Calculated properties

Q: What does DFT (PBEsol) give for a single Al adatom on Al(111) with Mn in a quarter of its top layer (remark: the adatom is metastable, as it's lower once it enters or rearranges the surface; the adatom is partly embedded, or the surface buckles under it; the added element's arrangement is assumed)?
A: The distance to the nearest Mn atom (at its lowest site) is 2.40 Å, the height above the clean surface's outermost atom (at its lowest site) is 0.96 Å, the Bader charge (at its lowest site) is 0.32 e and the magnitude of its Hirshfeld spin moment (at its lowest site) is 0.02 μB.